Cu4Zr2Te5S [Cm] / r2SCAN / Cu2ZrTe3–Cu2ZrS3 mixing energy (C2/m endmembers as reference): -2.035 meV per atom